{"formula": "Au1 Co1 Mg2 N1", "sg": "P4/mmm", "xc": "r²SCAN", "Bader volume averaged over Mg sites [Å^3]": 5.2, "Bader volume averaged over Co sites [Å^3]": 13.4, "Bader volume averaged over Au sites [Å^3]": 30.7, "Bader volume averaged over N sites [Å^3]": 13.7}
{"formula": "Al1 Au2 Ba1 Se4", "sg": "I222", "xc": "r²SCAN+rVV10", "Bader volume averaged over Ba sites [Å^3]": 26.3, "Bader volume averaged over Au sites [Å^3]": 24.1, "Bader volume averaged over Al sites [Å^3]": 6.1, "Bader volume averaged over Se sites [Å^3]": 31.3}
{"formula": "Ca1 La2 Se4 Sr1", "sg": "P2/m", "xc": "r²SCAN+rVV10", "Bader volume averaged over Sr sites [Å^3]": 18.7, "Bader volume averaged over Ca sites [Å^3]": 14.3, "Bader volume averaged over La sites [Å^3]": 23.7, "Bader volume averaged over Se sites [Å^3]": 35.8}
{"formula": "O12 Sr4 Ti1 Zr3", "sg": "P-1", "xc": "r²SCAN", "Bader volume averaged over Sr sites [Å^3]": 16.2, "Bader volume averaged over Zr sites [Å^3]": 9.8, "Bader volume averaged over Ti sites [Å^3]": 6.9, "Bader volume averaged over O sites [Å^3]": 13.9}
{"formula": "Cl4 Li1 Na2 Tl1", "sg": "Cmcm", "xc": "r²SCAN+rVV10", "Bader volume averaged over Na sites [Å^3]": 9.1, "Bader volume averaged over Li sites [Å^3]": 3.4, "Bader volume averaged over Tl sites [Å^3]": 30.7, "Bader volume averaged over Cl sites [Å^3]": 34.0}
{"formula": "Nb1 S6 Ti3", "sg": "R-3", "xc": "r²SCAN", "Bader volume averaged over Ti sites [Å^3]": 9.2, "Bader volume averaged over Nb sites [Å^3]": 13.5, "Bader volume averaged over S sites [Å^3]": 23.4}
{"formula": "Mo2 O11 P2", "sg": "P21/m", "xc": "r²SCAN", "Bader volume averaged over Mo sites [Å^3]": 8.7, "Bader volume averaged over P sites [Å^3]": 2.7, "Bader volume averaged over O sites [Å^3]": 15.6}
{"formula": "NbCuGa", "sg": "I4/mmm", "xc": "r²SCAN", "Bader volume averaged over Nb sites [Å^3]": 15.9, "Bader volume averaged over Cu sites [Å^3]": 12.9, "Bader volume averaged over Ga sites [Å^3]": 15.7}